DFT results

NbGaAl2 (I-4m2, #119) by r²SCAN → cell volume per atom 15.6 A^3/atom
Ni2Cu49Ge6 (Cm, #8) by r²SCAN → E_f 0.02 eV/atom
Er2ScAs3 (Immm), interstitial H by r2SCAN+rVV10 (remark: 4f moments left out) → binding energy of an extra hydrogen atom to the host lattice -0.97 eV, excess volume of the cell with one added H atom over the pristine cell 1.2 Å³, total magnetic moment of the cell with one extra H atom relative to the pristine cell 0.00 Bohr magnetons
La2GdHfO5N (Cmc21) by r²SCAN → B_0 132 GPa
La3Pt3Bi4 (I-43d, #220) by r2SCAN+rVV10 → total magnetic moment per atom 0.00 μB per atom
Cr7C5 (C2/m, #12) by r²SCAN → calculated bandgap energy 0.00 eV
Ni4Al2Ti9O25 (P2_1/m, #11) by r²SCAN → E_f -2.87 eV/atom
CdZn4Te5 (P3m1) by r2SCAN+rVV10 → total magnetic moment per atom 0.00 μB per atom